Computed values

Formula	Case	Method	Remark	Infrared intensity (per cell, summed over both in-plane directions) [km/mol]
OH-terminated α-cristobalite SiO2(101) with 4.9 single Si-OH groups per nm²	band of the symmetric C-H stretch of CH3 bonded to C (6 modes per cell) at the reacting site after the step O-H* + Hf(NEt2)4 → O-Hf(NEt2)3* + HNEt2, lateral cell size 1.6 nm²	PBEsol	not checked against measurements; the product may have lower forms; rough, from few k-points	110